r2SCAN with a full core hole gives an O atom (neighbours Ga at 2.02 Å (which has 5 O), In at 2.12 Å (5 O), In at 2.18 Å (6 O), Zn at 2.20 Å (5 O)) in amorphous InGaZnO4 (cooled at 3 K/ps) (defect-free, quenched sample 3, 1 eV broadening, energy scale calibrated to ZnO's measured peak) (remark: such values missed their lab check; a learned potential made the glass) an onset energy of the oxygen K-edge NEXAFS spectrum at the 0.25 Mb level of 531.62 eV, an absorption-weighted mean photon energy ⟨E⟩ at the O K edge from 528 to 548 eV of 538.43 eV, an E_peak (O K-edge XAS, peak 1 of 3) of 533.7 eV, an O K-edge NEXAFS peak energy (2nd peak out of 3) of 536.2 eV and an energy of the 3rd of 3 peaks in the O K-edge XAS spectrum of 540.4 eV.